Computed values

r²SCAN, with independent particles run on GaTi3C (space group Cmcm, orthorhombic), gap: HSE06 finished: thickness for OD 3 at 193 nm = 43 nm, film refractive index at 193 nm = 1.85, extinction coefficient k of the film at 193 nm = 2.45